PBE+D3(BJ) predicts that ordered Ga1.5Al0.5O3 (space group R3) (under biaxial strain of +3% in the (0001) plane) has a mean electron effective mass of 0.23 m_e.